Computed values

At the rev-vdW-DF2 level, the band of the Si-O stretch of OH bonded to Si (mixed with the bend of OH bonded to Si; the lower in wavenumber of 2 such; one mode per cell) at the reacting site after the step Hf-O-H* + SiH3(NiPr2) → Hf-O-SiH3* + HNiPr2 (earlier: HfCl4 binds at O-H and loses Cl as HCl, then H2O replaces the grafted group's Cl with OH, releasing HCl (three times)) on (101)-oriented alpha-cristobalite SiO2 with 4.9 Q3 Si-OH surface sites per nm² (1.6 nm² surface cell) (remark: the product may have lower forms) shows an avg. bond length (stretching bonds) of 1.629 Å.